DFT results

We ran RPBE on Ag3Co in P-6m2, no. 187 (+2% biaxial strain in the (0001) plane) and found that its magnetic moment is 0.46 μB per atom.
We ran WC on VRb2PAs in Immm, no. 71 and found that its magnetic moment is 0.40 μB per atom.
We ran r²SCAN on Mn2Ag2Li4O7 in C2, no. 5 and found that its magnetic moment is 0.53 μB per atom.
When Fe3Co2Cu7 in P-4m2 is calculated with GGA-PBEsol, the magnetic moment is 0.95 μB per atom.
We ran GGA-PBE on HfVN2 in Pmmm (-2.25% biaxial strain in the (001) plane) and found that its magnetic moment is 0.00 μB per atom.
We ran r²SCAN on double perovskite OsZnBa2O6 and found that its magnetic moment is 0.20 μB per atom.
We ran GGA-PBE on CeLaBr6 in P-6, no. 174 (+3% uniaxial strain along [0001], other dimensions held) and found that its magnetic moment is 0.12 μB per atom.
We ran GGA-PBE on Cr2ZrN3 in I4/mmm, no. 139 (remark: not the ground state) and found that its magnetic moment is 0.94 μB per atom.
We ran GGA-PBEsol on Ni9Pt2Fe in P4/mmm, no. 123 (+3% biaxial strain in the (110) plane, other dimensions held) and found that its magnetic moment is 0.77 μB per atom.
When RuScLa2O6 in Fm-3m, no. 225 is calculated with rSCAN, the magnetic moment is 0.10 μB per atom.
When Co2Ti4Si2Ge3 in Ibam is calculated with GGA-PBE, the magnetic moment is 0.00 μB per atom.
When a 2D slab of VSnS2Se2 (on the lattice of SnHfS2Se2) is calculated with LDA, the magnetic moment is 0.05 μB per atom.
We ran rev-vdW-DF2 on Fe7Ge4 in P-6m2, no. 187 and found that its magnetic moment is 1.14 μB per atom.
When FeGeSi in Cmmm, no. 65 is calculated with optB86b-vdW, the magnetic moment is 0.32 μB per atom.
We ran LDA on ScBiFe2O6 in R3 (-3% biaxial strain in the (0001) plane) and found that its magnetic moment is 0.58 μB per atom.
We ran GGA-PBE on Sn11GaNi12Zr2 in P-6m2, no. 187 and found that its magnetic moment is 0.02 μB per atom.
When Sb2Sr2CaFe2O8 in I4/mmm, no. 139 is calculated with r2SCAN+rVV10, the magnetic moment is 0.47 μB per atom.
When NiCo7 in Pmm2, no. 25 (+1.5% biaxial strain in the (001) plane, other dimensions held) is calculated with WC, the magnetic moment is 1.51 μB per atom.
We ran PW91 on RuSrO3 in I4/mcm, no. 140 (+1.5% uniaxial strain along [100]) and found that its magnetic moment is 0.36 μB per atom. As measured, unstrained RuSrO3 (GdFeO3-type orthorhombic perovskite, Pnma) has a saturation moment per atom of 0.32 μB (approximate).
When PbFeVO5 in C2/m is calculated with r²SCAN, the magnetic moment is 0.00 μB per atom.
We ran GGA-PBEsol on Pt2Co2Fe in I4/mmm, no. 139 (on the lattice of FeCo2Ni2) and found that its magnetic moment is 0.90 μB per atom.
We ran GGA-PBE on MoLu2N2O2 in P-6m2, no. 187 (at 2.5 GPa) and found that its magnetic moment is 0.14 μB per atom.
When Ni in Fm-3m is calculated with WC, the magnetic moment is 0.60 μB per atom. Experimentally, it has a saturation moment per atom of 0.6 μB (bulk).
We ran MS2 on FeCuSe2 in P3m1, no. 156 and found that its magnetic moment is 0.99 μB per atom.